[AFQMC] O2Se in C2/c: cohesive energy = 3.275 eV/atom
[AFQMC] Be2P2Sr in P-3m1: cohesive energy = 3.958 eV/atom
[AFQMC] zinc-blende ZnSe in F-43m: cohesive energy = 2.866 eV/atom [measured: cohesive energy = 2.7 eV per atom (zincblende)]
[AFQMC] Ba2HFCl2 in P-4m2: cohesive energy = 4.376 eV/atom
[AFQMC] AsB4P3 in Cm: cohesive energy = 5.074 eV/atom
[AFQMC] ordered Ba0.5Sr0.5Te in R3m: cohesive energy = 4.061 eV/atom
[AFQMC] CaO2 in Cmcm: cohesive energy = 4.525 eV/atom
[AFQMC] chalcopyrite MgN2Si in I-42d: cohesive energy = 5.336 eV/atom
[AFQMC] zinc-blende OSr in F-43m: cohesive energy = 4.965 eV/atom [measured: OSr (Fm-3m): cohesive energy = 240 kcal/mol, or 5.2 eV per atom]
[AFQMC] Sr2LiO2Br in R-3m: cohesive energy = 4.516 eV/atom
[AFQMC] AlPTeSe3 in P1: cohesive energy = 3.257 eV/atom
[AFQMC] GeMgO3 in P21/m: cohesive energy = 5.121 eV/atom
[AFQMC] wurtzite GaP in P63mc: cohesive energy = 3.757 eV/atom [measured: GaP (F-43m): cohesive energy = 711 kJ/mol, or 3.68 eV per atom]
[AFQMC] ordered Ba0.5Sr0.5Cl2 in R-3m: cohesive energy = 4.412 eV/atom
[AFQMC] Cl2IK in R-3m: cohesive energy = 2.406 eV/atom
[AFQMC] ordered BaGe0.5Si0.5N2 in I-4: cohesive energy = 4.919 eV/atom
[AFQMC] AlBiO6Sr2 in I4/m: cohesive energy = 5.089 eV/atom
[AFQMC] Li4HF3 in Pm-3m: cohesive energy = 3.965 eV/atom
[AFQMC] Br in R-3m: cohesive energy = 1.322 eV/atom [measured: Br (orthorhombic, Cmce): cohesive energy = 1.22 eV per atom]
[AFQMC] BeCdO2 in P-4m2: cohesive energy = 4.402 eV/atom
[AFQMC] IPTe in P3m1: cohesive energy = 2.332 eV/atom
[AFQMC] GaGePS in P3m1: cohesive energy = 3.788 eV/atom
[AFQMC] BaBi2Te4 in R-3m: cohesive energy = 3.076 eV/atom
[AFQMC] CsH6InLiRb in P3m1: cohesive energy = 2.154 eV/atom